crystal  space group  system  functional  volume strain ε_V [%]
SnZrHfO6  P3m1  external pressure of 2.5 GPa  DFT-PBE  -1.108